crystal, functional, remark, result
interface of PbHfₓTi₁₋ₓO₃ (x = 0.25) with BaTiO₃ grown on BaTiO₃(001), a dielectric-dependent hybrid with spin–orbit coupling, this method failed a lab check: barrier for electrons, CBO (BaTiO₃ relative to PbHf₀.₂₅Ti₀.₇₅O₃) -0.024 eV
R-3m Sr3V2O8(01-12) on R-3c LaAlO3(10-14), r2SCAN+rVV10 with HSE06 band edges, -, VBO (Sr₃V₂O₈ relative to LaAlO₃) -0.71 eV; CBO (Sr₃V₂O₈ relative to LaAlO₃) -0.72 eV